DFT results

Y2Ni2Se (R-3m, No. 166) was studied in Meep, on r²SCAN, where its wire-grid PER at 365 nm equals 23.4 dB and its optical transmission through the wire-grid polarizer (WGP) at 365 nm equals 65 %.
LaMnSi (P4/nmm) was studied in Meep, on r²SCAN, where its wire-grid PER at 365 nm equals 24.5 dB and its optical transmission through the wire-grid polarizer (WGP) at 365 nm equals 65 %.
Within Meep, on r²SCAN, Sr2Pt6Zn3 (R-3c, No. 167) is found to have a wire-grid PER at 365 nm of 27.6 dB and an optical transmission through the wire-grid polarizer (WGP) at 365 nm of 66 %.
Within Meep, on r²SCAN, Ta3NbC2 (P3m1, No. 156) is found to have a wire-grid PER at 365 nm of 32.1 dB and an optical transmission through the wire-grid polarizer (WGP) at 365 nm of 65 %.
Dy2Y2Ir3 (R-3m, No. 166) was studied in Meep, on r²SCAN, where its wire-grid PER at 365 nm equals 23.7 dB and its optical transmission through the wire-grid polarizer (WGP) at 365 nm equals 66 %.
Within Meep, on r²SCAN, Mn8H5 (P-3m1, No. 164) is found to have a wire-grid PER at 365 nm of 23.8 dB and an optical transmission through the wire-grid polarizer (WGP) at 365 nm of 65 %.
Sc3Co4P4 (Immm, No. 71) (gap: HSE06, wavelength: 365, period: 100, width: 30, height: 150) was studied in Meep, on PBEsol, where its wire-grid PER at 365 nm equals 28.8 dB and its optical transmission through the wire-grid polarizer (WGP) at 365 nm equals 65 %.
Ca2GaIrO6 (P2_1/c, No. 14) was studied in Meep, on r²SCAN with the gap of HSE06, where its wire-grid PER at 365 nm equals 8.7 dB and its optical transmission through the wire-grid polarizer (WGP) at 365 nm equals 80 %.
BaCu4As3 (P4/mmm, No. 123) was studied in Meep, on r²SCAN, where its wire-grid PER at 365 nm equals 20.0 dB and its optical transmission through the wire-grid polarizer (WGP) at 365 nm equals 69 %.
Within Meep, on r²SCAN, BaPt5Ge2 (Immm, No. 71) is found to have a wire-grid PER at 365 nm of 22.3 dB and an optical transmission through the wire-grid polarizer (WGP) at 365 nm of 65 %.
LaRuSi2 (P21/m) was studied in Meep, on r²SCAN, where its wire-grid PER at 365 nm equals 29.5 dB and its optical transmission through the wire-grid polarizer (WGP) at 365 nm equals 65 %.
Within Meep, on r²SCAN, NdRh3H6 (Cm, No. 8) is found to have a wire-grid PER at 365 nm of 16.9 dB and an optical transmission through the wire-grid polarizer (WGP) at 365 nm of 70 %.
Within Meep, on r²SCAN+rVV10, MgRhP (P63/mmc) is found to have a wire-grid PER at 365 nm of 20.1 dB and an optical transmission through the wire-grid polarizer (WGP) at 365 nm of 64 %.
SnVO4 (Cmmm, No. 65) was studied in Meep, on r²SCAN+U with the gap of HSE06, where its wire-grid PER at 365 nm equals 1.5 dB and its optical transmission through the wire-grid polarizer (WGP) at 365 nm equals 93 %.
Ho2InTe (Cmcm, No. 63) was studied in Meep, on r²SCAN+rVV10, where its wire-grid PER at 365 nm equals 18.3 dB and its optical transmission through the wire-grid polarizer (WGP) at 365 nm equals 68 %.
Within Meep, on r²SCAN, MgZr3N4 (I4/mmm, No. 139) is found to have a wire-grid PER at 365 nm of 6.3 dB and an optical transmission through the wire-grid polarizer (WGP) at 365 nm of 78 %.